Computed values

We ran DD-PBE0 on HSE06 geometries on Ta on Hf's site next to a vacancy of O in HfZrO4 (Pc) (polar orthorhombic phase, Hf and Zr in alternate (001) planes, charge -2, spin 1/2, on the O site with 1 Hf and 2 Zr at a mean 2.11 Å, about C1 symmetry, nucleus: O with 2 Zr at 2.08 to 2.20 Å, 1 Hf at 2.15 Å and 1 Ta at 2.38 Å, 2.38 Å from the atom with the most spin) and found that its isotropic ¹⁷O hyperfine coupling a is -6.75 MHz, its axial ¹⁷O hyperfine coupling b (A∥ = a + 2b) is -2.98 MHz, its quadrupole coupling eQVzz/h of ¹⁷O is -1.41 MHz and its net spin on the atom (in its Voronoi cell) is 0.038 electrons.

We ran DFT-HSE06 on a vacant silicon site neighboring phosphorus on the silicon site ($\mathrm{Va_{Si}}$–$\mathrm{P_{Si}}$) in 4H-SiC (Si h site and Si k site, spin polarization 3 μB at q=0, 2 μB at q=-1, metastable atomic arrangement at q=0) and found that its mass-weighted displacement ΔQ between the charge states (0/-1) is 0.71 amu^½ Å and its largest displacement of an atom between the charge states (0/-1) is 0.08 Å.

We ran r²SCAN+rVV10 on the reaction Ge-O + HCl → Ge-Cl + H-O of one molecule with one Ge-O bond in GeO$_{2}$ in non-crystalline form (breaking one 1.75 Å bond, chosen for its low saddle-point energy, between an attacked Ge with 4 O ligands and a leaving O linking 2 Ge at an angle of 128°) (remark: this method missed its lab check on reaction energies; a learned potential made the glass) and found that its free energy of reaction (each gas at 1 bar, 25 °C) is 0.12 eV, its free energy of reaction (each gas at 1 bar, 400 °C) is 0.62 eV and its free energy of reaction (each gas at 1 bar, 900 °C) is 1.26 eV.

We ran DFT-r2SCAN on an extra Au atom in hydrogenated amorphous silicon nitride (SiN:H) with 20% H (charge +1, mean over cells) (remark: the glass is a bond-switching model) and found that its Bader charge of Au (at the transition state of migration) is 0.21 e, its net spin moment (at the transition state of migration) is 0.0 μB, its distance from Au to its nearest atom (at the transition state of migration) is 2.01 Å and its strain energy of the glass (at the transition state of migration) is 1.58 eV.

We ran DFT-r2SCAN on interstitial Ag in IrO2 (P42/mnm) (remark: not checked against measurements) and found that its solution energy (against bulk Ag) is 5.77 eV.

We ran DFT-r2SCAN on W substituting for Ta in amorphous Ta$_{39}$Al$_{14}$N$_{47}$ (arithmetic mean over sites) (remark: a learned potential made the glass) and found that its Bader charge of W is 0.86 e, its Bader volume of W is 15.6 Å³, its magnetic moment of W is 0.1 μB and its distance from W to its nearest atom is 2.06 Å.

When a surface O atom (bonded to 2 H and Al; accepting an H bond from O, donating an H bond to O; 0.2 Å above the adsorbate-free surface's top heavy atom) beside reacted HBr (split into Br (on Al) and H (on O)) on α-Al$_{2}$O$_{3}$ with a hydroxylated (1$\bar{1}$02) facet carrying terminal OH at 4.1 nm⁻² and bridged OH at 4.1 nm⁻² (coverage 0.82 × 10¹⁴ cm⁻²) is calculated with r²SCAN on r²SCAN+rVV10 geometries (remark: other products may be lower), the Bader charge of O (ground state) is -1.37 e and the Bader charge of O (with the core hole, counting its charge) is -0.90 e.

We ran r²SCAN+rVV10 on the band of the bend of OH bonded to Ga and In (the 2nd highest in wavenumber of 4 such; one mode per cell) at the reacting site before the step O-H* + WF6 → O-WF5* + HF on amorphous InGaZnO$_{4}$ surface carrying 6.9 × 10¹⁴ OH/cm² (cell area 1.2 nm²) (remark: such values missed their lab check in r2SCAN+rVV10; one small patch, and a learned potential made the glass) and found that its harmonic wavenumber is 947 cm-1 and its harmonic wavenumber with D in place of H is 714 cm-1.

When a magnesium substitutional neighboring a beryllium substitutional ($\mathrm{Mg_{C}}$–$\mathrm{Be_{C}}$) in diamond (C) (charge -1, spin 1/2, about Cs symmetry, nucleus: Be with 6 C at 1.62 to 1.92 Å and 1 Mg at 1.91 Å, part of the defect, 3.43 Å from the atom with the most spin) is calculated with DFT-HSE06, the isotropic ⁹Be hyperfine coupling a is 0.64 MHz, the axial ⁹Be hyperfine coupling b (A∥ = a + 2b) is -0.17 MHz, the quadrupole coupling eQVzz/h of ⁹Be is 2.18 MHz, the field-gradient asymmetry η is 0.03, the net spin on the atom (in its Voronoi cell) is 0.002 electrons and the net p spin on the atom (in its PAW sphere) is 0.002 electrons.

When a C vacancy near the interface of SiO2 on the polar faces of 4H-SiC (model 3) (0.7 Å into the 4H-SiC from interface 2, the C face, (000-1), of 4H-SiC against SiO2, at a site bonded to 4 Si) is calculated with DFT-HSE06 (remark: one site in one model), the net spin moment (charge state -2) is 0.00 μB and the shortest distance across the vacancy, Si-Si (charge state -2) is 2.40 Å.

When an O atom (bonded to 2 In and 2 Ga; 3.98 Å from the defect) at two interstitial H from a split H2 (charge 0; as one H on metal and a hydroxyl; the metals nearest to either H are In at 1.8 Å, In at 2.6 Å, In at 2.6 Å, In at 2.6 Å and In at 2.7 Å) in a-In–Ga–Zn–O with cation ratio In:Ga:Zn = 4:1:1 is calculated with LAK on r²SCAN geometries (remark: such values missed their lab check; a learned potential made the glass), the quadrupole coupling C_Q of ¹⁷O is 2.74 MHz.

When an In atom (bonded to 5 O; 3.99 Å from the defect) at an O vacancy (charge 0; the missing O was bonded to 2 Ga and 1 Zn; nearest metals Ga at 1.5 Å, Zn at 1.8 Å, In at 2.5 Å, Ga at 3.0 Å and Zn at 3.2 Å) in a-In–Ga–Zn–O with cation ratio In:Ga:Zn = 2:3:1 is calculated with DFT-r2SCAN (remark: not checked against measurements; a learned potential made the glass; with the core hole its sign may differ), the initial-state In 1s binding-energy shift (relative to its element's mean in the defect-free film) is -0.17 eV and the initial-state In 1s binding-energy shift (relative to the same atom without the defect) is -0.12 eV.

When Pt(111)-supported Sn3 cluster (best structure from the search, no reaction with the substrate) is calculated with RPBE (remark: the same calculation in r2SCAN+rVV10 missed its lab check), the binding energy per atom against isolated adatoms (positive if bound) is -0.19 eV, the energy to detach one atom as an isolated adatom is -0.34 eV and the binding energy per atom against free atoms (positive if bound) is 4.32 eV.

When diffusion of Ru within the plane of the Σ3 (111)/[1$\bar{1}$0] symmetric tilt GB of FCC Cu is calculated with DFT-PBEsol (remark: the same calculation in r2SCAN missed its lab check), the energy of the substitutional Ru above the most stable state of Ru there is 0.00 eV and the energy of the pair of substitutional Ru and a vacancy on Cu sites above the most stable state of Ru there is 1.26 eV.

When a free-standing (010) slab of polar orthorhombic (Pca21) HfO$_{2}$ with 4 cation layers (bulk P along [001], 2 surface oxygen per face per 26 Å² cell replaced, each by 2 fluorine atoms) is calculated with r²SCAN+rVV10 (remark: not checked against measurements; the bare film is only metastable; it may have no barrier to the lower form; only metastable), the energy change from the bare film (per O replaced by 2 F, taking up HF and giving off H2O, negative if favorable) is -2.665 eV and the change in ionisation energy from the bare film (from the bulk band edge, mean of both faces) is 1.02 eV.

We ran DD-PBE0 on HSE06 geometries on zirconium on the silicon site neighboring phosphorus on the silicon site ($\mathrm{Zr_{Si}}$–$\mathrm{P_{Si}}$) in low quartz (SiO$_{2}$) (charge 0, spin 1/2, about C1 symmetry, nucleus: Si with 4 O at 1.60 to 1.63 Å, 3.0 Å from the atom with the most spin) (remark: this charge is never the stable one) and found that its net spin on the atom (in its Voronoi cell) is 0.003 electrons.